Simulation summary

Formula & Space group & Method & N 2p electron count per atom (filled states) & Centroid of the occupied N 2p PDOS (E_VBM = 0) [eV] & H 1s electron count per atom (filled states) & Centroid of the occupied H 1s PDOS (E_VBM = 0) [eV] \\
\hline
C12H10MnN4O10 & C2/c, #15 & r²SCAN+rVV10 & 3.3 & -5.69 & 0.5 & -8.38 \\